Calculated properties

1. AuBrS (space group P21/c, #14): r2SCAN+rVV10 hole density of states mass 4.4 m_e, effective density of valence states at 300 K 2.3e+20 per cm³, distance to the next valence band 0.00 eV